DFT results

When an adsorbed bismuth cluster of 4 atoms on clean α-Al2O3(0001) (lowest-energy non-flat-lying structure) is calculated with r2SCAN+rVV10, the minimum Bi-Bi interatomic distance in the cluster is 2.98 Å, the min. distance to a surface oxygen atom is 2.97 Å, the total Bader charge of the cluster is 0.18 e, the μ_spin(cluster), Hirshfeld is 0.0 μB and the adhesion energy of the cluster to the support, without cluster relaxation energy (positive = attractive) is 1.29 eV. When a 4-atom Bi cluster on bare monoclinic HfO2(-111) (lowest flat-lying form) is calculated with r2SCAN+rVV10, the minimum Bi-Bi interatomic distance in the cluster is 2.90 Å, the min. distance to a surface oxygen atom is 2.20 Å, the total Bader charge of the cluster is 0.22 e, the μ_spin(cluster), Hirshfeld is 0.0 μB and the adhesion energy of the cluster to the support, without cluster relaxation energy (positive = attractive) is 2.17 eV. We ran r2SCAN+rVV10 on 4-atom Bi cluster on the Ru(0001) surface (lowest-energy flat-lying configuration) and found that its minimum Bi-Bi interatomic distance in the cluster is 3.39 Å, its min. distance to a surface ruthenium atom is 2.68 Å, its total Bader charge of the cluster is 0.75 e, its μ_spin(cluster), Hirshfeld is 0.0 μB and its adhesion energy of the cluster to the support, without cluster relaxation energy (positive = attractive) is 14.04 eV. When a 3-atom Bi cluster on Si(100)-(2×1), with one H on each dimer atom (lowest flat-lying form) is calculated with r2SCAN+rVV10, the minimum Bi-Bi interatomic distance in the cluster is 2.84 Å, the min. distance to a surface hydrogen atom is 2.89 Å, the total Bader charge of the cluster is 0.09 e, the μ_spin(cluster), Hirshfeld is 0.9 μB and the adhesion energy of the cluster to the support, without cluster relaxation energy (positive = attractive) is 0.41 eV. We ran r2SCAN+rVV10 on Bi_5 on monolayer h-BN (lowest-energy flat-lying configuration) (remark: the program warned about an electronic state) and found that its minimum Bi-Bi interatomic distance in the cluster is 2.83 Å, its min. distance to a surface nitrogen atom is 3.66 Å, its total Bader charge of the cluster is 0.09 e, its μ_spin(cluster), Hirshfeld is 0.9 μB and its adhesion energy of the cluster to the support, without cluster relaxation energy (positive = attractive) is 0.84 eV. When a 4-atom Bi cluster on Ta(110) (lowest flat-lying form) is calculated with r2SCAN+rVV10, the minimum Bi-Bi interatomic distance in the cluster is 3.23 Å, the min. distance to a surface tantalum atom is 2.86 Å, the total Bader charge of the cluster is -1.50 e, the μ_spin(cluster), Hirshfeld is 0.0 μB and the adhesion energy of the cluster to the support, without cluster relaxation energy (positive = attractive) is 12.98 eV.